Computed values

Crystal; Space group; Case; Theory; Remark; Result
L12 Zn3Ti; -; -; r2SCAN+rVV10//rev-vdW-DF2; not checked against measurements; "formation free energy at 200 °C including harmonic vibrational contributions -0.201 eV atom⁻¹; formation free energy at 300 °C including harmonic vibrational contributions -0.195 eV atom⁻¹; formation free energy at 400 °C including harmonic vibrational contributions -0.189 eV atom⁻¹"
tetragonal Nb4N3; I4/mmm; interstitial Co diffusion; r²SCAN; -; "Q_Bader(Co), lowest-energy state -1.24 e; μ(Co) in the lowest-energy state 0.0 Bohr magnetons; ΔV_rel (ground state) 10.3 Å³; shortest Co–Nb interatomic distance in the most stable configuration 2.22 angstrom"
the gas-phase dissociative electron attachment e⁻ + tBu-amd → (CH3)2CNC(CH3)NC(CH3)3⁻ + CH3; -; parent molecule: the neutral radical of the N,N'-di-tert-butylacetamidinato ligand; B2GP-PLYP-D3(BJ)//ωB97X-D3(BJ); not checked against measurements; thermochemical threshold at 0 K 0.80 eV
H diffusion toward the bulk at the Al-terminated RuAl(100) surface; -; 1.4 H atoms per nm², from the lowest-energy site up to 2.15 Å below the surface to the lowest-energy site 2.15–4.3 Å below it, without tunneling; RPBE + harmonic transition-state theory on rescaled rev-vdW-DF2 geometries and vibrations; "not checked against measurements; has an imaginary mode, so a lower structure may lie near"; "common logarithm of the first-order rate constant (s⁻¹) at 200 °C 8.8; common logarithm of the first-order rate constant (s⁻¹) at 300 °C 9.2; common logarithm of the first-order rate constant (s⁻¹) at 400 °C 9.4"
a-SiOC with 9% C and no H, with a single Ga interstitial; -; total charge +1, sample mean over the set of cells; r²SCAN; "not checked against measurements; the glass is a bond-switching model"; overall barrier to travel 10 Å from the most stable position 0.48 eV
clean (110) facet of Mo; -; "reaction C2H5O* + H2O → EtOH + OH* at a full inhibitor layer of ethanol (bound by EtOH → C2H5O* + ½ H2; 5.9 per nm²), A = 1.54 nm² per cell"; r2SCAN+rVV10; "this method missed its lab check on layers' densities and losses; the reference surface relaxed to a lower form"; "reaction energy with the products still adsorbed, referenced to the separated reactants -0.66 eV; reaction energy from the separated reactants to the separated products 0.27 eV; annealed-surface reaction energy, separated reactants to separated products 0.09 eV; by-product desorption energy 0.93 eV"
one Au atom on free-standing monolayer 1H-MoS2 with a 21.8° tilt boundary of pentagons and heptagons, with Mo-Mo bonds; -; -; rev-vdW-DF2 on r2SCAN+rVV10 geometries; not checked against measurements; permeation barrier across the sheet, referenced to the landing site 2.13 eV
wurtzite AlN with 4.17% Zn and 2.08% V on the cation sublattice; -; unstressed, disorder represented by a single Al45Zn2VN48 quasirandom cell; r2SCAN+rVV10; -; "effective coordination number (ECN) of N 3.9; average bond length l_av of N 1.890 angstrom"
isolated slab with 6 metal-atom layers built from bulk P21/c HfO2 in the (100) orientation; -; ε_xx = ε_yy = +1.5%, clean slab; r2SCAN+rVV10; not checked against measurements; "interlayer separation Δz between cation planes 1 and 2 (plane 1 at the surface, two-face average) 2.152 angstrom; interlayer separation Δz between cation planes 2 and 3 (plane 1 at the surface, two-face average) 2.762 angstrom; interlayer separation Δz between cation planes 3 and 4 (plane 1 at the surface, two-face average) 2.199 angstrom"
anatase TiO2 with 1 Ba for Ti and 2 interstitial H in 16 formula units; -; lowest arrangement found, stress-free; HSE06 on r2SCAN+rVV10 geometries; "the same calculation in r2SCAN+rVV10 missed its lab check; the rutile cell is partly reconstructed; the rutile cell can't hold a distortion that may lower it; these methods wrongly put other TiO2 phases below rutile"; total energy with respect to the rutile phase -142.5 meV per formula unit
gas-phase dissociative electron attachment e⁻ + SiH2(NHtBu)2 → SiH2(NHtBu)⁻ + NHtBu; -; -; ωB97M-V//ωB97X-D3(BJ); not checked against measurements; thermochemical threshold at 0 K 3.19 eV
PBr + H⁺ + 2e⁻ channel in the electron ionization of gas-phase PHBr; -; -; CCSD(T)//ωB97X-D3(BJ); not checked against measurements; thermochemical threshold at 0 K 16.62 eV